First-principles data

Crystal, Symmetry, Method, Length of lattice vector a [angstrom], Unit cell dimension c [angstrom]
Pb3 Si1 Zr5, #193, r²SCAN, 8.782, 5.938